Q: What does r2SCAN+rVV10 give for TmSCl (Pmmn)?
A: The distance between the nearest thulium and chlorine atoms is 2.61 Å and the distance between the nearest thulium and sulfur atoms is 2.66 Å.

Q: What does r2SCAN give for apatite-type Ca5P3O12Br?
A: The distance between the nearest phosphorus and oxygen atoms is 1.53 Å, the distance between the nearest calcium and oxygen atoms is 2.27 Å and the distance between the nearest calcium and bromine atoms is 3.06 Å.

Q: What does r2SCAN give for rhombohedral Na2HF (R-3m)?
A: The distance between the nearest sodium and fluorine atoms is 2.32 Å and the distance between the nearest sodium and hydrogen atoms is 2.36 Å.

Task: estimate the r2SCAN result for orthorhombic Co5Fe3 (Cmmm).
Answer: distance between the nearest iron and cobalt atoms 2.44 Å and shortest Co–Co bond length 2.45 Å

Task: estimate the r2SCAN result for monoclinic SnIrCa4 (C2/c).
Answer: distance between the nearest calcium and iridium atoms 2.93 Å and distance between the nearest calcium and tin atoms 3.25 Å

Q: What does r2SCAN give for CaLa3Zn4 (P4/mmm)?
A: The distance between the nearest calcium and zinc atoms is 3.21 Å and the distance between the nearest lanthanum and zinc atoms is 3.21 Å.

Q: What does r2SCAN+rVV10 give for triclinic C12H14CoN4O5Se2 (P-1)?
A: The distance between the nearest cobalt and nitrogen atoms is 2.01 Å.

Q: What does r2SCAN give for K2Mg3AcF12 (R-3m)?
A: The distance between the nearest magnesium and fluorine atoms is 1.97 Å, the distance between the nearest actinium and fluorine atoms is 2.55 Å and the distance between the nearest potassium and fluorine atoms is 2.57 Å.

Q: What does r2SCAN give for tetragonal NiCoMn6 (P4/mmm)?
A: The distance between the nearest manganese and cobalt atoms is 2.60 Å, the shortest Mn–Mn bond length is 2.60 Å and the distance between the nearest manganese and nickel atoms is 2.60 Å.

Q: What does r2SCAN give for rhombohedral RbInC2O6 (R-3)?
A: The distance between the nearest carbon and oxygen atoms is 1.29 Å, the distance between the nearest indium and oxygen atoms is 2.16 Å and the distance between the nearest rubidium and oxygen atoms is 2.87 Å.

Task: estimate the r2SCAN result for monoclinic OsLiCsH6 (Cm).
Answer: distance between the nearest osmium and hydrogen atoms 1.65 Å, distance between the nearest lithium and hydrogen atoms 1.88 Å and distance between the nearest cesium and hydrogen atoms 2.89 Å

Q: What does r2SCAN give for V2Cu3Ga8 (I-43d)?
A: The distance between the nearest copper and gallium atoms is 2.53 Å and the distance between the nearest vanadium and gallium atoms is 2.53 Å.

Task: estimate the r2SCAN result for hexagonal Rh7B3 (P63mc).
Answer: distance between the nearest rhodium and boron atoms 2.08 Å

Q: What does r2SCAN+rVV10 give for wurtzite mercury selenide?
A: The distance between the nearest mercury and selenium atoms is 2.66 Å.

Q: What does r2SCAN give for hexagonal Mg2Er (P63/mmc)?
A: The shortest Mg–Mg bond length is 2.92 Å and the distance between the nearest erbium and magnesium atoms is 3.50 Å.

Task: estimate the r2SCAN result for orthorhombic ordered ScTe0.75Se0.25 (Cmmm).
Answer: distance between the nearest scandium and selenium atoms 2.67 Å and distance between the nearest scandium and tellurium atoms 2.90 Å

Q: What does r2SCAN give for Sc5ZrRh4 (P4/mmm)?
A: The distance between the nearest scandium and rhodium atoms is 2.77 Å and the distance between the nearest scandium and zirconium atoms is 3.22 Å.

Task: estimate the r2SCAN result for cubic Cr4CdSe8 (F-43m).
Answer: distance between the nearest chromium and selenium atoms 2.50 Å and distance between the nearest cadmium and selenium atoms 2.55 Å

Task: estimate the r2SCAN result for tetragonal Ti4N3 (I4/mmm).
Answer: distance between the nearest titanium and nitrogen atoms 2.00 Å

Q: What does r2SCAN+rVV10 give for K2Bi8S13 (C2/m)?
A: The distance between the nearest bismuth and sulfur atoms is 2.59 Å and the distance between the nearest potassium and sulfur atoms is 3.19 Å.

Q: What does r2SCAN+rVV10 give for tetragonal YbLa2Se4 (I-42d)?
A: The distance between the nearest ytterbium and selenium atoms is 2.96 Å and the distance between the nearest lanthanum and selenium atoms is 3.00 Å.

Task: estimate the r2SCAN result for TaCu4Zn5 (P4/mmm).
Answer: distance between the nearest copper and zinc atoms 2.52 Å and distance between the nearest tantalum and zinc atoms 2.80 Å

Q: What does r2SCAN+rVV10 give for monoclinic HfTeSe4 (C2/m)?
A: The distance between the nearest hafnium and selenium atoms is 2.69 Å and the distance between the nearest tellurium and selenium atoms is 2.78 Å.

Q: What does r2SCAN give for rhombohedral Bi2In15Ba2 (R-3m)?
A: The shortest In–In bond length is 3.08 Å, the distance between the nearest indium and bismuth atoms is 3.19 Å and the distance between the nearest barium and indium atoms is 3.69 Å.